At the LAK on r2SCAN geometries level, a Zn atom (neighbours O at 1.93, 1.94 and 1.97 Å; H at 1.69 Å; nearest metal Zn at 2.79 Å; 1.69 Å from the defect) at an O vacancy holding one H (charge +1; as H on metal; the missing O was bonded to 1 In, 1 Ga and 1 Zn; nearest metals In at 1.7 Å, Ga at 2.1 Å, Zn at 2.2 Å, Zn at 2.8 Å and Ga at 3.0 Å) in melt-quenched amorphous InGaZnO4 (quench rate 3 K/ps) (remark: such values missed their lab check; a learned potential made the glass; the sign means little, as η is near 1) shows a C_Q (e²qQ/h) of ⁶⁷Zn of -9.7 MHz and an electric field gradient asymmetry parameter of 0.89.